Computed values

Task: estimate the r2SCAN + spin-orbit coupling result for CaTiSb(PO4)3 in R3c.
Answer: r2SCAN gap with the coupling 2.57 eV

Q: What does r2SCAN give for GaIrSc2 in P4/mmm?
A: The quadrupole coupling size (Ga) is 5.89 MHz and the highest NQR line (Ga) is 2.95 MHz.

Q: What does r2SCAN give for Ta3Pt4 in I4/mmm (remark: metallic, and in good metals electrons carry most of the heat)?
A: The bulk over shear modulus is 2.81, the longitudinal sound speed is 4.47 km/s, the transverse sound speed is 2.19 km/s, the mean sound speed is 2.46 km/s, the Debye temperature is 288 K and the minimum lattice thermal conductivity is 0.76 W/(m K).

Q: What does r2SCAN give for GaHf2Zr in P4/mmm?
A: The unscreened plasma energy of free electrons is 4.02 eV, the least unscreened plasma energy over polarisations is 3.95 eV, the lowest plasmon is 16.92 eV, the plasmonic quality −ε1/ε2 at 633 nm is 0.16, the sunlight absorbed by an opaque piece is 38 % and the daylight through a 10 nm film is 20 %.

Q: What does r2SCAN+rVV10 give for Ba2S4Si in Ama2?
A: The electrons per atom (filled shells, Ba 5p) is 6.0, the band centre from the valence band top (filled shells, Ba 5p) is -11.73 eV, the electrons per atom (filled shells, Si 3p) is 2.2, the electrons per atom (filled shells, S 3p) is 5.1 and the band centre from the valence band top (filled shells, S 3p) is -1.46 eV.

Task: estimate the r2SCAN result for AuN2Ni6Zn in Fm-3m.
Answer: site moments (Ni) 0.07 μB

Q: What does r2SCAN+U give for BaYCuCoO5 in P4mm?
A: The electron mass (in the ab plane) is 0.68 m_e.

Q: What does r2SCAN give for AuMn2N in P21/m?
A: The bulk modulus is 128 GPa.